| Crystal | Space group | Theory | Result |
|---|---|---|---|
| BaCaGe | P4/nmm | DFT-r2SCAN | hole mass (in the ab plane) 0.78 m_e; hole mass (along c) 2.1 m_e |
| RbUO3I | P21/m | r2SCAN+rVV10 | hole mass (at 6° from a) 0.99 m_e; hole mass (along b) 2.3 m_e; hole mass (at 6° from the normal to the ab plane) 8.3 m_e |